Within MACE-MPA-0+D3(BJ) (machine-learned potential), a 2D sheet of MgGeO3 (P2_1/m) (layer number N = 1) is found to have an energy of cleavage of 0.50 J/m^2. Within MACE-MPA-0 (machine-learned potential), As_B in wurtzite BP (site fraction 1/24) is found to have a substitution energy E_sub of 2.61 eV.